* CoNb8(100) surface in #139, slab thickness = 14.4 Å: PET-OMat-S (machine-learned potential) γ_surf 2.38 J/m2
* Cr2MoN4W(11-20) surface in #187, slab thickness = 7.0 Å: SevenNet-0 (machine-learned potential) γ_surf 1.34 J/m2
* Bi2CoTi4(101) surface in #140, slab thickness = 6.5 Å: LDA (remark: doubtful: it includes the strain energy of another functional's geometry) γ_surf 1.78 J/m2
* Ni2AuIn in P6mm, (10-10) surface, 14.6 Å film: GGA-PBEsol γ_surf 1.36 J/m2
* PaO2 in Fm-3m, (110) surface, 3.8 Å film: PET-OMat-S (machine-learned potential) γ_surf 0.94 J/m2
* Ag2Al3(0001) surface in #166, slab thickness = 10.8 Å: GGA-PBEsol γ_surf 1.19 J/m2
* InLa2O6Sc(010) surface in #14, slab thickness = 8.5 Å: LDA (remark: doubtful: it includes the strain energy of another functional's geometry) γ_surf 1.41 J/m2
* Au3BiIn3Sb2(11-20) surface in #156, slab thickness = 4.6 Å: GGA-PBEsol γ_surf 0.55 J/m2
* Cs2NiPt2Se4(110) surface in #69, slab thickness = 5.7 Å: GGA-PBEsol γ_surf 0.74 J/m2
* AgBiSr2(110) surface in #225, slab thickness = 5.6 Å: MACE-MPA-0 (machine-learned potential) γ_surf 0.44 J/m2
* C2SeTeZr4(11-20) surface in #187, slab thickness = 8.7 Å: r²SCAN γ_surf 1.82 J/m2
* Pd3RuSc4(110) surface in #123, slab thickness = 9.1 Å: GGA-PBEsol γ_surf 1.57 J/m2
* Ti5TaIn4 in P4/mmm, (101) surface, 11.7 Å film: HSE (remark: doubtful: it includes the strain energy of another functional's geometry) γ_surf 1.84 J/m2
* AgKSe(100) surface in #129, slab thickness = 17.8 Å: MACE-MPA-0+D3(BJ) (machine-learned potential) γ_surf 0.58 J/m2
* C5Ta4W(001) surface in #139, slab thickness = 11.0 Å: HSE (remark: doubtful: it includes the strain energy of another functional's geometry) γ_surf 1.73 J/m2
* Al2Nb2Ti3(0001) surface in #166, slab thickness = 20.0 Å: AM05 (remark: doubtful: it includes the strain energy of another functional's geometry) γ_surf 2.70 J/m2
* Ga2In2La3(010) surface in #12, slab thickness = 10.4 Å: PET-OMAD-S (machine-learned potential) γ_surf 0.81 J/m2
* GaLa2Rh2(110) surface in #64, slab thickness = 10.1 Å: PET-OMat-S (machine-learned potential) γ_surf 0.97 J/m2
* CaCoH6Li(110) surface in #216, slab thickness = 9.4 Å: LAK (remark: doubtful: it includes the strain energy of another functional's geometry) γ_surf 0.62 J/m2
* AlTi3Zn(010) surface in #63, slab thickness = 10.3 Å: r²SCAN γ_surf 2.49 J/m2
* CsPdBr3 in C2/m, (010) surface, 10.7 Å film: HSE γ_surf 0.04 J/m2
* C5Ta3V2(100) surface in #12, slab thickness = 4.4 Å: PET-OMAD-S (machine-learned potential) γ_surf 3.81 J/m2
* InPd8(110) surface in #139, slab thickness = 17.6 Å: r²SCAN γ_surf 1.69 J/m2
* KCaAs in P4/nmm, (100) surface, 7.6 Å film: LDA (remark: doubtful: it includes the strain energy of another functional's geometry) γ_surf 0.57 J/m2
* MoNb5W4(110) surface in #123, slab thickness = 4.5 Å: GGA-PBEsol γ_surf 2.97 J/m2
* Cs2SnBr4I2 in I4/mmm, (100) surface, 11.9 Å film: HISS (remark: doubtful: it includes the strain energy of another functional's geometry) γ_surf 0.07 J/m2
* PdAg2 in Pnma, (001) surface, 4.5 Å film: HSE (remark: doubtful: it includes the strain energy of another functional's geometry) γ_surf 0.99 J/m2
* TiZn in P4/mmm, (101) surface, 18.0 Å film: LDA (remark: doubtful: it includes the strain energy of another functional's geometry) γ_surf 2.06 J/m2
* AgCl6Cs2Ga(110) surface in #225, slab thickness = 14.3 Å: LDA (remark: doubtful: it includes the strain energy of another functional's geometry) γ_surf 0.29 J/m2
* IrO4Rb4(010) surface in #12, slab thickness = 9.7 Å: HSE (remark: doubtful: two programs disagree under PBEsol) γ_surf 0.57 J/m2
* Ca2Cu2Sn(100) surface in #15, slab thickness = 14.1 Å: r2SCAN+rVV10 γ_surf 1.05 J/m2
* BaMg2Ge2 in I4/mmm, (100) surface, 4.6 Å film: HSE03+SOC (remark: doubtful: it includes the strain energy of another functional's geometry) γ_surf 0.78 J/m2